Simulation summary

At the r²SCAN level, Ba2Ca(BO3)2 [C2/m] shows a static dielectric constant of 11.8.

According to r²SCAN, orthorhombic SrCaZnAsP [Cmc2_1] has a static dielectric constant of 16.3.

According to r²SCAN, monoclinic AgAuP3 [C2/m] has a static dielectric constant of 16.3.

According to r2SCAN+U and HSE06, rhombohedral Sc2HfVO6 [R3] has a static dielectric constant of 15.2.

At the r²SCAN level, Sr2Ag2TeSF2 [P4mm] shows a static dielectric constant of 15.8.

At the r2SCAN and r2SCAN+rVV10 level, tetragonal AgInSnTe4 [I-4] shows a static dielectric constant of 13.3.

At the r²SCAN level, La2ScRhO6 [P21/c] shows a static dielectric constant of 23.0.

At the r2SCAN+U and HSE06 level, monoclinic Ca2CrAsO6 [P2_1/m] shows a static dielectric constant of 53.7.

According to r2SCAN+rVV10 and HSE06, orthorhombic K2CoSe2 [Ibam] has a static dielectric constant of 7.0.

According to r2SCAN+U and HSE06, CsFeP2O7 [P21/c] has a static dielectric constant of 8.2.

According to r²SCAN, monoclinic Zn2Si2AsP3 [C2] has a static dielectric constant of 11.6.

According to r2SCAN and r2SCAN+rVV10, Sr5As3F [I4/mcm] has a static dielectric constant of 24.0.

According to r2SCAN and PBEsol+U, monoclinic FeZr2S4 [Cm] has a static dielectric constant of 32.3.

According to r²SCAN, orthorhombic Ca4NF5 [Immm] has a static dielectric constant of 9.6.

At the r2SCAN and r2SCAN+rVV10 level, orthorhombic MgZnTe2 [Pmc2_1] shows a static dielectric constant of 8.6.

At the r2SCAN and r2SCAN+rVV10 level, tetragonal Cd2TeSe [P-4m2] shows a static dielectric constant of 10.4.